First-principles data

LiBaCoH6 in R3m was studied in r2SCAN meta-GGA, where its density equals 3.30 g/cc, its ΔE vs. competing phases equals 20 meV atom⁻¹ and its cohesion energy equals 2.92 eV per atom.